Computed values

isolated Ru adatom on Ta(110) with 25% Mn in the top layer; transition-state theory on RPBE with PBEsol's prefactor (remark: not checked against measurements; the clean slab's structure differs between functionals; the added element's arrangement is assumed); k_hop per path along the easiest direction (T = 25 °C): 1.3 s⁻¹; k_hop per path along the easiest direction (T = 100 °C): 400 s⁻¹; k_hop per path along the easiest direction (T = 250 °C): 270000 s⁻¹; k_hop per path along the easiest direction (T = 400 °C): 1e+07 s⁻¹
adsorbed Ti monomer on compressively strained Ir(111) (3%, biaxial); transition-state theory on PBEsol with r2SCAN+rVV10's prefactor (remark: not checked against measurements); k_hop per path along the easiest direction (T = 25 °C): 6.3e+06 s⁻¹; k_hop per path along the easiest direction (T = 100 °C): 9e+07 s⁻¹; k_hop per path along the easiest direction (T = 250 °C): 1.9e+09 s⁻¹; k_hop per path along the easiest direction (T = 400 °C): 1e+10 s⁻¹
isolated Ru adatom on monolayer WSe2 under 1.5% biaxial tensile strain; transition-state theory on HSE06//r2SCAN+rVV10 with r2SCAN+rVV10's prefactor (remark: the same calculation in r2SCAN+rVV10 missed its lab check on barriers); k_hop per path along the easiest direction (T = 25 °C): 0.088 s⁻¹; k_hop per path along the easiest direction (T = 100 °C): 65 s⁻¹; k_hop per path along the easiest direction (T = 250 °C): 120000 s⁻¹; k_hop per path along the easiest direction (T = 400 °C): 7.9e+06 s⁻¹
lone H ad-atom on Al(110); transition-state theory on RPBE with r2SCAN+rVV10's prefactor (remark: the same calculation in r2SCAN+rVV10 missed its lab check on barriers); k_hop per path along the easiest direction (T = 25 °C): 2.1e+08 s⁻¹; k_hop per path along the easiest direction (T = 100 °C): 1.8e+09 s⁻¹; k_hop per path along the easiest direction (T = 250 °C): 2.1e+10 s⁻¹; k_hop per path along the easiest direction (T = 400 °C): 8.5e+10 s⁻¹
a single Ta adatom on Ti(0001) under 3% of biaxial compression; transition-state theory on r2SCAN+rVV10 with PBEsol's prefactor (remark: not checked against measurements; the clean slab's structure differs between functionals; only a scale, as the barrier is under 3 kT); k_hop per path along the easiest direction (T = 25 °C): 8.4e+11 s⁻¹; k_hop per path along the easiest direction (T = 100 °C): 8.7e+11 s⁻¹; k_hop per path along the easiest direction (T = 250 °C): 9e+11 s⁻¹; k_hop per path along the easiest direction (T = 400 °C): 9.2e+11 s⁻¹
lone Ge ad-atom on Ni(111); transition-state theory on RPBE (remark: the same calculation in r2SCAN+rVV10 missed its lab check on barriers); k_hop per path along the easiest direction (T = 25 °C): 6.1e+10 s⁻¹
a single In adatom on Zn(0001); transition-state theory on PBEsol with r2SCAN+rVV10's prefactor (remark: the same calculation in r2SCAN+rVV10 missed its lab check on barriers; only a scale, as the barrier is under 3 kT); k_hop per path along the easiest direction (T = 25 °C): 4.8e+11 s⁻¹; k_hop per path along the easiest direction (T = 100 °C): 5.3e+11 s⁻¹; k_hop per path along the easiest direction (T = 250 °C): 5.8e+11 s⁻¹; k_hop per path along the easiest direction (T = 400 °C): 6.2e+11 s⁻¹
a single S adatom on Pt(100); transition-state theory on PBEsol with r2SCAN+rVV10's prefactor (remark: the same calculation in r2SCAN+rVV10 missed its lab check on barriers); k_hop per path along the easiest direction (T = 25 °C): 1.9e-05 s⁻¹; k_hop per path along the easiest direction (T = 100 °C): 0.058 s⁻¹; k_hop per path along the easiest direction (T = 250 °C): 540 s⁻¹; k_hop per path along the easiest direction (T = 400 °C): 85000 s⁻¹
single P atom adsorbed on clean TiN(111) with Ti as the outermost layer; transition-state theory on rev-vdW-DF2 (remark: the same calculation in r2SCAN+rVV10 missed its lab check on barriers; the search for paths was incomplete; the program warned about an electronic state); k_hop per path along the easiest direction (T = 25 °C): 1.1e+09 s⁻¹; k_hop per path along the easiest direction (T = 100 °C): 6.3e+09 s⁻¹; k_hop per path along the easiest direction (T = 250 °C): 4.7e+10 s⁻¹; k_hop per path along the easiest direction (T = 400 °C): 1.5e+11 s⁻¹
single Ir atom adsorbed on the Ag(111) surface at a biaxial tensile strain of 3%; transition-state theory on RPBE with r2SCAN+rVV10's prefactor (remark: not checked against measurements; the search for paths was incomplete; a saddle lies slightly off the traced path; functionals disagree on its spin); k_hop per path along the easiest direction (T = 25 °C): 8e+10 s⁻¹
lone Ir ad-atom on V(110); transition-state theory on r2SCAN+rVV10 with PBEsol's prefactor (remark: this method missed its lab check on barriers; the slab's magnetism may be an artefact); k_hop per path along the easiest direction (T = 25 °C): 28000 s⁻¹; k_hop per path along the easiest direction (T = 100 °C): 980000 s⁻¹; k_hop per path along the easiest direction (T = 250 °C): 5.7e+07 s⁻¹; k_hop per path along the easiest direction (T = 400 °C): 5.4e+08 s⁻¹
single Nb atom adsorbed on clean WC(0001) with W as the outermost layer; transition-state theory on rev-vdW-DF2 with r2SCAN+rVV10's prefactor (remark: the same calculation in r2SCAN+rVV10 missed its lab check on barriers); k_hop per path along the easiest direction (T = 25 °C): 880000 s⁻¹; k_hop per path along the easiest direction (T = 100 °C): 1.8e+07 s⁻¹; k_hop per path along the easiest direction (T = 250 °C): 5.7e+08 s⁻¹; k_hop per path along the easiest direction (T = 400 °C): 3.8e+09 s⁻¹